First-principles data

Crystal  Case  Method  Remark  ETS(covered) − ETS(clean), both relative to the gas phase [eV]
TiCl4* → TiCl3* + Cl* on Si-terminated C54-TiSi2(111) with preadsorbed N(CH3)2 at 3.7 nm⁻²  cell cross-section 1.36 nm^2  RPBE//rev-vdW-DF2  the surface itself rearranges; the layer rearranges into a higher form than its reference, and a lower one may exist; it binds differently on the clean surface  2.03
HCOOH(ads) → HCOO(ads) + H(ads) on acetylacetonate-covered Rh(211) (1.7 ligands/nm²)  1.78 nm² cell, acac: acetylacetonate  optB88-vdW//rev-vdW-DF2  the same calculation in rev-vdW-DF2 missed its lab check on clean surfaces' barriers; the clean surface's cell may differ in width  -0.06
the reaction TaI5* → TaI4* + I* on Al-terminated Al3Ta(110) precovered with 3.6 CH3CH(CH2)CH3 per nm²  1.4 nm² cell  r²SCAN+rVV10//rev-vdW-DF2  the same calculation in rev-vdW-DF2 missed its lab check on clean surfaces' barriers; the layer rearranges into a higher form than its reference, and a lower one may exist; it binds differently on the clean surface; the top lies below the separated reactants or products  1.86
reaction Ru(Me-amd)2(CO)2* → Ru(Me-amd)2(CO)* + CO* on Ru(0001) precovered with 10.1 H per nm²  1.59 nm² cell, Me-amd: N,N'-dimethylacetamidinate  RPBE//rev-vdW-DF2  the search may have missed a lower arrangement of the layer; the clean surface was searched harder than the layer  1.32
the reaction CH3CH2OH* → CH3CHOH* + H* on Ir(111) precovered with 1.9 (EtCp) per nm²  1.61 nm² cell  r²SCAN+rVV10//rev-vdW-DF2  the same calculation in rev-vdW-DF2 missed its lab check on clean surfaces' barriers; it binds differently on the clean surface; the clean surface's cell may differ in width  0.17
reaction SiH2I2* → SiH2I* + I* on Si-terminated IrSi(011) (axes b < a < c) precovered with 8.9 Cl per nm²  cell cross-section 1.57 nm^2  RPBE//rev-vdW-DF2  DFT didn't follow the whole path; it binds differently on the clean surface; the clean surface's value is doubtful  2.06
reaction NiCp(NO)* → Ni(Cp)* + NO* on Ni-terminated δ-Ni2Si(100) (axes b < a < c) precovered with 5.7 CH3 per nm²  cell cross-section 1.05 nm^2  optB88-vdW//rev-vdW-DF2  the same calculation in rev-vdW-DF2 missed its lab check on clean surfaces' barriers; the layer rearranges into a higher form than its reference, and a lower one may exist; DFT didn't follow the whole path; it binds differently on the clean surface  1.32
the reaction Co(CH2CHCH2)(CO)3* → Co(CH2CHCH)(CO)3* + H* on Si-terminated CoSi2(111) precovered with 6.1 I per nm²  1.49 nm² cell  rev-vdW-DF2  this method missed its lab check on clean surfaces' barriers; the barrier may be far too high, as the path may not begin at the reactant's lowest pose; the layer rearranges into a higher form than its reference, and a lower one may exist; the search may have missed a lower arrangement of the layer; it binds differently on the clean surface  1.65